First-principles data

KRhTe2 (R3m); DFT-LDA; theoretical energy band gap 0.36 eV
Ba2AlTe4 (P21/m), neutral Al vacancy, 28-atom cell, from the pure elements; optB88-vdW (remark: doubtful: it includes the strain energy of another functional's geometry); formation energy E_f 3.37 eV
LiZrPtGa (F-43m); BEEF-vdW; electron effective mass 1.75 m_0
TiTe4, (110)-oriented slab, approx. thickness 14 Å, S instead of the outermost Te; DFT-LDA; electron work function 4.92 eV
HfS2, Nb substituting for Hf in a sheet, 1 in 16; HISS (remark: doubtful); CBM depth below vacuum 5.20 eV
Zr3RuZn2 (P4/mmm); PBEsol+DMFT; long-time d-shell moment in the paramagnet (maximum over sites) 0.066 μB; highest instantaneous on-site magnetic moment of the d electrons 1.483 μB; quasiparticle mass enhancement 1.058
Pd3Cu2In (Cmmm), (010) surface, 18.5 Å film; HSE06 hybrid DFT (remark: doubtful: it includes the strain energy of another functional's geometry); surface energy γ 1.18 J/m2
GaB4P5 (R3m), Sn substituting for Ga, 1 in 4; MVS; average DOS within approximately ±0.4 eV of the Fermi level 0.125 states/eV per atom
HfZrTi2N4 (R-3m), oxygen substituting for nitrogen (O_N) (next to 3 Hf and 3 Ti), 6.25% O-doped; optB88-vdW; average DOS within approximately ±0.4 eV of the Fermi level 0.391 states/eV per atom
M'-gadolinium tantalate; r2SCAN meta-GGA; maximum local spin moment 6.752 μB
Sr2MgS3 (P-3m1), (10-10) surface, 7.0 Å film; HSE06 hybrid DFT; VBM depth below vacuum 5.37 eV
BaPd2Al3 (P6/mmm); r2SCAN+rVV10; average DOS within approximately ±0.4 eV of the Fermi level 0.591 states/eV per atom